compound, space group, case, method, remark, result
Y3SeS2, "P-3m1, #164", "neutral vacant Y site (next to 3 S and 3 Se), 24-atom cell, from the pure elements", rev-vdW-DF2, doubtful: it includes the strain energy of another functional's geometry, E_form 1.07 eV
VNiSi, Pnma, "(100) surface, 5.9 Å film", HSE06, -, calculated band gap 0.00 eV
In3Ga2P5, "Imm2, #44", -, PET-MAD-S 1.6 (machine-learned potential), -, atomic volume 23.4 Å3/atom
Na2CdSiSe2S2, C2, -, HSEsol, -, calculated band gap 3.04 eV
Ti3MoCo2Si3, "Amm2, #38", -, BEEF-vdW, -, atomic volume 13.7 Å3/atom
Co2Si3, -, "(0001) film, about 9 Å thick", LDA, -, electronic DOS in a window of about ±0.2 eV centered on the Fermi energy 0.695 states/eV per atom
HfWO5, "Cc, #9", -, PBEsol, -, calculated widest DOS gap near the Fermi level E_F 2.210 eV; calculated HOMO-LUMO energy gap ΔE_HL 2.210 eV
Na2PdO3, "C2/m, #12", "Li at the Na position (site 2 of 3), 1 in 12", r2SCAN, -, lattice constant a 5.339 Å; cell parameter along the b axis 9.244 Å; unit-cell edge length c 5.568 Å; average distance from the dopant site to its 6 nearest neighbors 2.138 Å; relative change in mean atomic volume -1.633 %
Sr2Pd5P2, "P4/mmm, #123", -, rev-vdW-DF2, -, electronic DOS in a window of about ±0.4 eV centered on the Fermi energy 0.384 states/eV per atom
Zr5Sn3N, P63/mcm, "neutral Zr vacancy (17-fold site), 36-atom cell, from the pure elements", PET-OMat-S (machine-learned potential), -, E_form 2.71 eV
Ag3Mn3VSe8, "R-3m, #166", -, HSEsol, -, max. atomic spin moment m_s 4.267 μB
CuWO4, "P21/c, #14", "(001)-oriented surface, 7.9 Å film", r2SCAN, not the ground state, surface energy σ 0.78 J m-2